When Ba4 Ca1 F25 In4 N1 O1 Ra1 in Pm is calculated with r²SCAN, the ρ is 5.62 g/cc, the ΔE vs. competing phases is 75 meV/atom and the E_coh per atom is 4.64 eV per atom.
We ran r2SCAN+rVV10 on Bi5 Ge4 Hf1 in P-3m1 and found that its mean atomic volume is 28.1 Å³ per atom.